Computed values

- YAG (Y3Al5O12) (space group Ia-3d), substitutional Ir impurity at the Al site, 16a site, CN = 6 (O), d_avg = 1.92 Å: r²SCAN (remark: the spin is unsure) local magnetic moment on the Ir atom in charge state +3, within its PAW sphere 1.57 Bohr magnetons, local magnetic moment on the Ir atom in charge state +2, within its PAW sphere 1.21 Bohr magnetons, local magnetic moment on the Ir atom in charge state +1, within its PAW sphere 0.70 Bohr magnetons